Calculated properties

ScTe2 [P-3m1]; r²SCAN+D4; density: 5.45 g/cc; total DOS at the Fermi energy: 0.60 per eV per atom
Ce1 Cu3 Gd11 O24 Sr1 [#1]; r²SCAN; density: 7.58 g/cc; formation energy ΔE_cp relative to the most competing phases: 51 meV per atom; E_coh: 6.34 eV per atom